First-principles data

Zr-doped Sr₅Ti₄O₁₃ (Ruddlesden-Popper phase, 2 Ti replaced per 2 formula units), lowest arrangement found, stress-free, space group Cc
functional: r2SCAN+rVV10
remark: not checked against measurements
greatest distance of any O atom from its ideal site: 0.57 Å